Formula	Space group	System	Theory	Remark	Result
Ni-Al compound Ni2Al3	P-3m1	V_Ni–C complex, relative to the defect-free crystal, C adjacent to 4 Al, CH4 as C source and H2 as by-product, pure Ni as reservoir for the removed Ni	r2SCAN meta-GGA	not checked against measurements	E_sol (no ZPE) 5.28 eV; ZPE-corrected solution energy 4.68 eV
amorphous Ga2O3 network	-	one H2O molecule, most favorable site in one cell, center to nearest glass atom 2.24 Å before insertion, shortest contact after insertion 1.68 Å for H–O	rev-vdW-DF2 on r2SCAN+rVV10 geometries	not checked against measurements; a learned potential made the glass; for the intact gas, which may also react with the glass	dissolution energy (referenced to the free gas, negative if favorable) -0.23 eV
fluorosilicate glass (SiOF) with 7% F (modelled as Si36F8O68)	-	one triplet O2 molecule, at one cell's lowest site, centred 3.2 Å from the nearest atom of the undisturbed glass, closest contact O to F 3.14 Å	r2SCAN+rVV10	not checked against measurements; the glass is a bond-switching model; the search can miss sites where the gas takes an electron or reacts	dissolution energy (referenced to the free gas, negative if favorable) -0.27 eV; ZPE term in the dissolution energy 0.01 eV
MoN	Pnma	Ag on Mo's site, rich limits set by the pure elements or spontaneous vacancies, ignoring other compounds	RPBE on r2SCAN geometries	not checked against measurements; the perfect host can distort, which makes this less sure	defect formation energy of dissolved Ag, Mo-rich chemical potentials, bulk Ag reference 3.54 eV; defect formation energy of dissolved Ag, N-rich chemical potentials, bulk Ag reference 3.10 eV
nickel monoaluminide	Pm-3m	Ni-site Co	PBEsol on r2SCAN geometries	not checked against measurements	E_sol(Co), μ_Co = E_bulk(Co), μ_Ni = E_bulk(Ni) 0.20 eV
B/P co-doped amorphous silica (3 B and 2 P per 14 Si, Si28B6P4O75 supercell)	-	one He atom, most favorable site in one cell, center to nearest glass atom 3.15 Å before insertion, shortest contact after insertion 3.16 Å for He–O	rev-vdW-DF2 on r2SCAN+rVV10 geometries	not checked against measurements; the glass is a bond-switching model	dissolution energy (referenced to the free gas, negative if favorable) -0.06 eV
an extra In atom in hydrogenated amorphous silicon carbonitride (SiCN:H) with 39% H	-	charge 0, mean over cells' lowest sites	r2SCAN+rVV10 on r2SCAN geometries	not checked against measurements; the glass is a bond-switching model	heat of solution relative to bulk In 1.57 eV; solution energy with a gas-phase In atom as reference -1.07 eV
pentatitanium trisilicide	P6_3/mcm	Ti-site W, lowest-energy inequivalent site	optB86b-vdW on r2SCAN geometries	not checked against measurements	E_sol(W), μ_W = E_bulk(W), μ_Ti = E_bulk(Ti) 0.54 eV
an extra Zn atom in amorphous ZrO2	-	charge +2, Fermi level at mid-gap, mean over cells' lowest sites	r2SCAN meta-GGA	not checked against measurements; a learned potential made the glass	heat of solution relative to bulk Zn -1.17 eV; solution energy with a gas-phase Zn atom as reference -2.64 eV
titanium carbide	Fm-3m	V_C–B complex, relative to the defect-free crystal, B adjacent to 6 Ti, B2H6 as B source and H2 as by-product, pure C as reservoir for the removed C	PBEsol on rescaled r2SCAN geometries	not checked against measurements	E_sol (no ZPE) 1.20 eV; solution energy E_sol with r²SCAN ZPE 0.88 eV
niobium	Im-3m	O interstitial, ground-state site, O–Nb coordination number 6, oxygen uptake from H2O with H2 evolution	RPBE on rescaled r2SCAN geometries	the same calculation in r2SCAN missed its lab check on heats of solution	E_sol (no ZPE) -1.04 eV; solution energy E_sol with r²SCAN ZPE -1.25 eV
single interstitial Al atom in a-GeO2	-	charge state +2, EF at midgap, averaged over the lowest-energy site of each cell	DD-PBE0 on r2SCAN geometries	not checked against measurements; a learned potential made the glass	solution energy with a gas-phase Al atom as reference -6.78 eV
interstitial Tl atom in amorphous hydrogenated silicon nitride, a-SiN:H, containing 20 at.% H	-	charge state +3, EF at midgap, averaged over the lowest-energy site of each cell	PBEsol on r2SCAN geometries	not checked against measurements; the glass is a bond-switching model; the guest binds to a flaw of the glass in some cells	heat of solution relative to bulk Tl 4.07 eV; solution energy with a gas-phase Tl atom as reference 1.68 eV
single interstitial La atom in a-La2O3	-	charge state +3, EF at midgap, averaged over the lowest-energy site of each cell	r2SCAN+rVV10 on r2SCAN geometries	not checked against measurements; a learned potential made the glass; the glass settled further in some cells	heat of solution relative to bulk La -5.74 eV; solution energy with a gas-phase La atom as reference -9.96 eV
ruthenium aluminide	Pm-3m	V_Ru–N complex, N with 2 Al and 3 Ru neighbors, including Ru vacancy formation, chemical potentials from gaseous N2 for N and the pure element for Ru	PBEsol on rescaled r2SCAN geometries	not checked against measurements	E_sol (no ZPE) 1.85 eV; solution energy E_sol with r²SCAN ZPE 1.89 eV
extra Mo atom in organosilicate glass (SiCOH) with CH2 as a quarter of its bridges	-	charge state +1, EF at midgap, averaged over the lowest-energy site of each cell	DD-PBE0 on r2SCAN geometries	not checked against measurements; the glass is a bond-switching model	solution energy with a gas-phase Mo atom as reference -0.98 eV
an extra Ru atom in amorphous La2Si2O7	-	charge +1, Fermi level at mid-gap, mean over cells' lowest sites	DD-PBE0 on r2SCAN geometries	not checked against measurements; a learned potential made the glass	solution energy with a gas-phase Ru atom as reference -2.75 eV
scandium trialuminide	Pm-3m	V_Al–Ar complex, Ar surrounded by 4 Sc and 8 Al, including the cost of creating the vacancy, relative to gas-phase Ar and pure elemental Al	PBEsol on rescaled r2SCAN geometries	not checked against measurements	E_sol (no ZPE) 5.43 eV; solution energy E_sol with r²SCAN ZPE 5.46 eV
single interstitial Sc atom in a-SiO2	-	q = 0, ensemble mean over amorphous models, lowest-energy site in each	r2SCAN meta-GGA	not checked against measurements; a learned potential made the glass	heat of solution relative to bulk Sc 0.44 eV; solution energy with a gas-phase Sc atom as reference -3.57 eV
single In impurity atom in glassy SiOₓ with x = 1.5	-	q = 0, ensemble mean over amorphous models, lowest-energy site in each	r2SCAN+rVV10 on r2SCAN geometries	not checked against measurements; the glass is a bond-switching model	heat of solution relative to bulk In 1.49 eV; solution energy with a gas-phase In atom as reference -1.15 eV
amorphous GeS2 network	-	one H2 molecule, most favorable site in one cell, center to nearest glass atom 3.29 Å before insertion, shortest contact after insertion 3.15 Å for H–S	PBE0-D3(BJ) on r2SCAN+rVV10 geometries	not checked against measurements; a learned potential made the glass	dissolution energy (referenced to the free gas, negative if favorable) -0.15 eV
iridium	Fm-3m	La on a lattice site	optB86b-vdW on r2SCAN geometries	not checked against measurements; may not be converged with the cell's size	heat of solution of La from bulk lanthanum 1.56 eV
amorphous AlN network	-	one Ne atom, most favorable site in one cell, center to nearest glass atom 2.47 Å before insertion, shortest contact after insertion 2.52 Å for Ne–Al	rev-vdW-DF2 on r2SCAN+rVV10 geometries	not checked against measurements; a learned potential made the glass	dissolution energy (referenced to the free gas, negative if favorable) 0.58 eV
extra copper atom in amorphous hydrogenated silicon carbide (a-SiC:H) with H content of 42%	-	charge state +1, EF at midgap, averaged over the lowest-energy site of each cell	r2SCAN+rVV10 on r2SCAN geometries	not checked against measurements; the glass is a bond-switching model	heat of solution relative to bulk Cu 2.31 eV; solution energy with a gas-phase Cu atom as reference -1.82 eV
interstitial Ba atom in amorphous hydrogenated silicon nitride, a-SiN:H, containing 20 at.% H	-	charge state +2, EF at midgap, averaged over the lowest-energy site of each cell	PBEsol on r2SCAN geometries	not checked against measurements; the glass is a bond-switching model; the guest binds to a flaw of the glass in some cells	heat of solution relative to bulk Ba -1.63 eV; solution energy with a gas-phase Ba atom as reference -3.75 eV
Pt	Fm-3m	C trapped at a vacancy, C next to 5 Pt, including the vacancy's formation, C taken from diamond	PBEsol on rescaled r2SCAN geometries	not checked against measurements; run without spin, though r2SCAN would give the crystal moments	E_sol (no ZPE) 2.34 eV
single interstitial Co atom in a-SiO2	-	q = 0, ensemble mean over amorphous models, lowest-energy site in each	r2SCAN meta-GGA	not checked against measurements; a learned potential made the glass	heat of solution relative to bulk Co 3.25 eV; solution energy with a gas-phase Co atom as reference -1.38 eV
single Co impurity in porous organosilicate glass (SiCOH) with methyl groups numbering two-thirds of the Si atoms	-	charge state +1, EF at midgap, averaged over the lowest-energy site of each cell	HSE06 on r2SCAN geometries	not checked against measurements; the glass is a bond-switching model	solution energy with a gas-phase Co atom as reference -1.56 eV
tantalum hemicarbide	P-3m1	V_Ta–H complex, H coordinated by 3 Ta, vacancy formation energy included, H referenced to gas-phase H2 and removed Ta to elemental Ta	PBEsol on rescaled r2SCAN geometries	not checked against measurements	E_sol (no ZPE) 4.48 eV; solution energy E_sol with r²SCAN ZPE 4.55 eV
single interstitial Ru atom in a-Si2N2O	-	charge state +2, EF at midgap, averaged over the lowest-energy site of each cell	DD-PBE0 on r2SCAN geometries	not checked against measurements; a learned potential made the glass; the guest binds to a flaw of the glass in some cells	solution energy with a gas-phase Ru atom as reference -0.82 eV
single Zn impurity atom in densified SiO2 glass	-	charge state +1, EF at midgap, averaged over the lowest-energy site of each cell	DD-PBE0 on r2SCAN geometries	not checked against measurements; the glass is a bond-switching model	solution energy with a gas-phase Zn atom as reference 0.35 eV
amorphous Si2N2O network	-	one Ar atom, most favorable site in one cell, center to nearest glass atom 2.42 Å before insertion, shortest contact after insertion 2.61 Å for Ar–O	r2SCAN on r2SCAN+rVV10 geometries	not checked against measurements; a learned potential made the glass	dissolution energy (referenced to the free gas, negative if favorable) 1.13 eV